{"formula": "Sc3Ir3Ge2Si", "sg": "P-62m", "xc": "r2SCAN meta-GGA", "ρλ product along the least favorable axis [×10⁻¹⁶ Ω m²]": 90.1}
{"formula": "Ra4CmIr3O12", "sg": "C2/m", "xc": "r2SCAN meta-GGA", "number of electrons in occupied 6d states per curium atom": 1.5, "band center ε_6d − EF of occupied Cm states [eV]": -4.21, "number of electrons in occupied 5f states per curium atom": 7.1, "band center ε_5f − EF of occupied Cm states [eV]": -1.71, "n(Ir 5d) per atom summed over filled states": 6.6, "centroid of the occupied Ir 5d PDOS (EF = 0) [eV]": -4.19}
{"formula": "GdCu2", "sg": "Imma", "xc": "r2SCAN meta-GGA", "shear modulus of elasticity [GPa]": 20.6, "Young's modulus (Y) [GPa]": 57.2, "negative ratio of transverse to axial strain": 0.39, "crystallographic density Dx [g/cc]": 8.78, "modulus of hydrostatic compression [GPa]": 81.9, "Ranganathan–Ostoja-Starzewski anisotropy index": 0.53}
{"formula": "C20H20F6O4PS12", "sg": "P-1", "xc": "r²SCAN+rVV10", "absorption cross section per unit volume of a small sphere in water from 400 to 700 nm [μm²/μm³]": 2.7, "absorption cross section per unit volume of a small sphere in water from 700 to 1350 nm [μm²/μm³]": 1.6}
{"formula": "Mn5VO8", "sg": "C2/m", "xc": "r²SCAN+U", "crystallographic density Dx [g/cc]": 4.65}
{"formula": "Sc4Ir3Zn", "sg": "I4/mmm", "xc": "r2SCAN meta-GGA", "minimum scandium–iridium bond distance d_min [Å]": 2.78, "minimum scandium–zinc bond distance d_min [Å]": 2.82}
{"formula": "YPd8P2", "sg": "C2/m", "xc": "r2SCAN meta-GGA", "Re εr at 633 nm wavelength": -7.3, "ε″(633 nm)": 19}
{"formula": "SrPdAgSi2", "sg": "I-4m2", "xc": "r2SCAN meta-GGA", "n(Pd 4d) per atom summed over filled states": 9.4, "centroid of the occupied Pd 4d PDOS (EF = 0) [eV]": -3.30, "n(Ag 4d) per atom summed over filled states": 9.7, "centroid of the occupied Ag 4d PDOS (EF = 0) [eV]": -5.54, "n(Si 3p) per atom summed over filled states": 3.3, "centroid of the occupied Si 3p PDOS (EF = 0) [eV]": -2.94}